First-principles data

## hexagonal RbGe3TaO9 (P-6c2)
DFT-r2SCAN results
mean electron mass: 0.60 electron masses

## monoclinic InMn2TlBr8 (C2/m)
r2SCAN+U+rVV10 results
mean spins with what they induce (Mn): 5 μB

## monoclinic ZrPd2Te3 (P21/m)
r2SCAN+rVV10 results
wavelength (dip in reflectance): 730 nm
reflectance (dip in reflectance): 26 %

## monoclinic ThTl2Se3 (C2/m)
r2SCAN+rVV10 results
electron mass (along b): 0.54 m_e
electron mass (at 6° from [101]): 0.62 m_e
electron mass (at 8° from [10−1]): 2.1 m_e